Simulation summary

monoclinic HfO2, Si incorporated on the Hf sublattice next to La incorporated on the Hf sublattice, charge 0, spin 1/2, about C1 symmetry, nucleus: Hf with 7 O at 2.01 to 2.27 Å, 2.14 Å from the atom with the most spin | r2SCAN on HSE06 geometries (remark: a lower, rearranged state exists; the isotropic part lacks core polarization) | ¹⁷⁷Hf Fermi contact hyperfine interaction -18.2 MHz | axial part (A∥ − A_iso)/2 of the ¹⁷⁷Hf hyperfine tensor 0.74 MHz